{"formula": "TiHf3Se5Te3", "sg": "P3m1", "xc": "rVV10", "C33 [GPa]": 43.39, "C44 [GPa]": 11.74, "Hill-averaged Poisson ratio": 0.239}
{"formula": "LaFeGa5", "sg": "P4/mmm", "xc": "DFT-HSE06", "remark": "not the ground state; doubtful", "C33 [GPa]": 158.0, "C44 [GPa]": 58.50, "Hill-averaged Poisson ratio": 0.230, "longitudinal wave velocity of the polycrystalline aggregate [km/s]": 4.848, "polycrystalline transverse sound velocity [km/s]": 2.871, "Debye characteristic temperature from elastic data [K]": 357.6}
{"formula": "ZrCuGe", "sg": "I4/mmm", "xc": "DFT-PBEsol", "C33 [GPa]": 286.4, "C44 [GPa]": 73.90, "product of resistivity and electron mean free path, averaged over directions [10⁻¹⁶ Ω m²]": 18.25, "basal-plane ρλ [10⁻¹⁶ Ω m²]": 16.95, "Hill-averaged Poisson ratio": 0.251, "longitudinal wave velocity of the polycrystalline aggregate [km/s]": 5.772}
{"formula": "B2AsP", "sg": "P-4m2", "xc": "DFT-PBEsol", "C33 [GPa]": 308.8, "C44 [GPa]": 165.3, "Hill-averaged Poisson ratio": 0.146, "empirical-model Hv [GPa]": 21.70, "longitudinal wave velocity of the polycrystalline aggregate [km/s]": 9.065, "polycrystalline transverse sound velocity [km/s]": 5.838}